At the revPBE level, a sheet of Ti3Se5S (+0.5% biaxial strain in its plane) shows a density of states within about 0.2 eV of the Fermi energy of 0.232 states/eV per atom.

According to vdW-DF-C09, trigonal NbWC (P3m1) (uniaxially strained by -0.5% along [11-20]) has a density of states within about 0.2 eV of the Fermi energy of 0.366 states/eV per atom, a mean Fermi velocity ⟨vF⟩ of 6.296 10⁵ m/s, an elastic strain energy of 0.462 meV atom⁻¹ and a stress along the uniaxial loading direction (positive for tension) of -2.154 GPa.

According to PBEsol+SOC, C15 SrPd2 (keeping the SrRh2 lattice) has a density of states within about 0.2 eV of the Fermi energy of 0.476 states/eV per atom.

At the PBE+D3(BJ) level, HfSnP2I2 (Pm) (-1% biaxial strain in the (100) plane) shows a density of states within about 0.2 eV of the Fermi energy of 0.324 states/eV per atom, an elastic strain energy of 1.364 meV atom⁻¹ and a mean biaxial stress (tension positive) of -0.775 GPa.

At the GGA-PBEsol level, orthorhombic MoIn4 (Immm) (at p = 2 GPa) shows a density of states within about 0.2 eV of the Fermi energy of 0.623 states/eV per atom, a spin polarization near the Fermi level of -3.74 % and a max. atomic spin moment ms of 0.881 Bohr magnetons.

According to r²SCAN, orthorhombic Ti4Si3Ge (Fmmm) (uniaxial [001] strain of +2.4%, laterally clamped) has a density of states within about 0.2 eV of the Fermi energy of 0.569 states/eV per atom, an elastic strain energy of 2.795 meV atom⁻¹ and a stress along the uniaxial loading direction (positive for tension) of 2.697 GPa.

At the r2SCAN+D3(BJ) level, 1T-iridium ditelluride (+1.5% equibiaxial strain in (11-20), other strain components zero) shows a density of states within about 0.2 eV of the Fermi energy of 0.566 states/eV per atom, a mean Fermi velocity ⟨vF⟩ of 5.576 10⁵ m/s, an elastic strain energy of 3.853 meV atom⁻¹ and a mean biaxial stress (tension positive) of 1.692 GPa.

At the r²SCAN level, CoRhAs (P-62m) shows a density of states within about 0.2 eV of the Fermi energy of 0.638 states/eV per atom, a spin polarization near the Fermi level of -36.02 % and a max. atomic spin moment ms of 1.628 Bohr magnetons.

According to GGA-PBE, monoclinic CuAl3 (C2/m) (uniaxially strained by -1.2% along [100]) has a density of states within about 0.2 eV of the Fermi energy of 0.339 states/eV per atom.

According to GGA-PBEsol, orthorhombic NbWO4 (Cmmm) ([001]–[100] shear strain: +4.5%) (remark: doubtful: the average over energy may be far from the value at the Fermi level itself, and can even change the other way) has a density of states within about 0.2 eV of the Fermi energy of 0.474 states/eV per atom.

According to AM05, cubic NbW2Al (Fm-3m) has a density of states within about 0.2 eV of the Fermi energy of 0.864 states/eV per atom and a mean Fermi velocity ⟨vF⟩ of 4.643 10⁵ m/s.

At the GGA-PBEsol level, hexagonal Mn3Fe3Cd2 (P-6m2) shows a density of states within about 0.2 eV of the Fermi energy of 1.262 states/eV per atom, a spin polarization near the Fermi level of 45.61 % and a max. atomic spin moment ms of 1.912 Bohr magnetons.

According to GGA-PBEsol, ThP (Pm-3m) has a density of states within about 0.2 eV of the Fermi energy of 0.726 states/eV per atom and a mean Fermi velocity ⟨vF⟩ of 5.195 10⁵ m/s.

At the GGA-PBEsol level, orthorhombic NbW6 (Fmmm) (uniaxially strained by -1% along [100]) (remark: doubtful: the k-mesh, or the interpolation on it, may be too coarse) shows a density of states within about 0.2 eV of the Fermi energy of 0.402 states/eV per atom.

According to BLYP, rhombohedral CaY2CrO6 (R-3) (-3% isotropic strain within the (0001) plane) has a density of states within about 0.2 eV of the Fermi energy of 0.563 states/eV per atom, a spin polarization near the Fermi level of 100 % and a max. atomic spin moment ms of 1.859 Bohr magnetons.

According to rSCAN, rhombohedral VNbSiN (R3m) (at p = 1.5 GPa) has a density of states within about 0.2 eV of the Fermi energy of 0.909 states/eV per atom and a mean Fermi velocity ⟨vF⟩ of 3.052 10⁵ m/s.

At the RPBE level, rhombohedral Ti4FeIr2Cu (R-3m) shows a density of states within about 0.2 eV of the Fermi energy of 0.732 states/eV per atom, a spin polarization near the Fermi level of 32.18 % and a max. atomic spin moment ms of 1.202 Bohr magnetons.

According to GGA-PBEsol, B2 cobalt aluminide (Pm-3m) (+1% isotropic strain within the (001) plane) has a density of states within about 0.2 eV of the Fermi energy of 0.434 states/eV per atom, a mean Fermi velocity ⟨vF⟩ of 2.806 10⁵ m/s, an elastic strain energy of 2.449 meV atom⁻¹ and a mean biaxial stress (tension positive) of 3.267 GPa.

At the vdW-DF-cx level, trigonal MnFeNi (P3m1) ([0001]–[1-100] shear strain: +1.8%) shows a density of states within about 0.2 eV of the Fermi energy of 1.320 states/eV per atom and a mean Fermi velocity ⟨vF⟩ of 2.732 10⁵ m/s.

At the GGA-PBE level, rhombohedral CeLaH4 (R-3m) shows a density of states within about 0.2 eV of the Fermi energy of 1.236 states/eV per atom, a spin polarization near the Fermi level of 69.15 % and a max. atomic spin moment ms of 0.774 Bohr magnetons.

According to LDA, trigonal MnPdTe2 (P-3m1) (uniaxially strained by -1.5% along [0001]) has a density of states within about 0.2 eV of the Fermi energy of 0.561 states/eV per atom, a spin polarization near the Fermi level of 5.76 % and a max. atomic spin moment ms of 3.608 Bohr magnetons.

At the GGA-PBE level, a nanosheet of RuOCl2 (ε_biax = +1% in plane) shows a density of states within about 0.2 eV of the Fermi energy of 0.271 states/eV per atom, an elastic strain energy of 2.887 meV atom⁻¹ and a mean in-plane 2D stress (positive = tensile) of 1.523 N/m.

At the r2SCAN+rVV10 level, tetragonal LaAl4 (I4/mmm) shows a density of states within about 0.2 eV of the Fermi energy of 0.473 states/eV per atom.

At the GGA-PBE level, TiReSe4 (P-6m2) shows a density of states within about 0.2 eV of the Fermi energy of 0.712 states/eV per atom.

At the GGA-PBE level, tetragonal MnFePt2 (I-4m2) (uniaxially strained by -0.5% along [001]) shows a density of states within about 0.2 eV of the Fermi energy of 0.698 states/eV per atom, a mean Fermi velocity ⟨vF⟩ of 3.212 10⁵ m/s, a spin polarization near the Fermi level of 54.47 %, a max. atomic spin moment ms of 3.516 Bohr magnetons, an elastic strain energy of 0.209 meV atom⁻¹ and a stress along the uniaxial loading direction (positive for tension) of -0.808 GPa.

According to r²SCAN, Pb3Si5 (Amm2) (+3.6% shear strain between [001] and [010]) has a density of states within about 0.2 eV of the Fermi energy of 0.177 states/eV per atom, an elastic strain energy of 3.289 meV atom⁻¹ and a shearing stress (τ) of 1.080 GPa.

According to r2SCAN+D4, rhombohedral SbGaSeTe2 (R3m) has a density of states within about 0.2 eV of the Fermi energy of 0.134 states/eV per atom.

According to r²SCAN, cubic LaScIr4 (F-43m) has a density of states within about 0.2 eV of the Fermi energy of 0.557 states/eV per atom.

According to GGA-PBEsol, orthorhombic TiTeSe4 (Cmmm) (at p = 1.5 GPa) has a density of states within about 0.2 eV of the Fermi energy of 0.309 states/eV per atom.

According to RPBE, Au (Fm-3m) has a density of states within about 0.2 eV of the Fermi energy of 0.296 states/eV per atom, a mean Fermi velocity ⟨vF⟩ of 13.26 10⁵ m/s, a GH of 16.68 GPa, an E_Hill of 47.85 GPa, a C11 of 135.0 GPa and a C12 of 114.8 GPa. In experiments on it, the shear modulus is 28 GPa (fcc, 293 K), the Young's modulus is 82.7 GPa (wrought), the C11 is 186 GPa (fcc) and the C12 is 163 GPa (fcc, 298 K).

At the GGA-PBEsol level, monoclinic Ag2BaSnS4 (C2/m) (keeping the Ag2PbSnS4 lattice) (remark: doubtful) shows a density of states within about 0.2 eV of the Fermi energy of 0.321 states/eV per atom.

According to GGA-PBEsol, tetragonal silver(II) oxide (AgO) (P42/mmc) (+1.5% isotropic strain within the (001) plane) has a density of states within about 0.2 eV of the Fermi energy of 0.425 states/eV per atom, a mean Fermi velocity ⟨vF⟩ of 3.727 10⁵ m/s, an elastic strain energy of 1.891 meV atom⁻¹ and a mean biaxial stress (tension positive) of 1.649 GPa.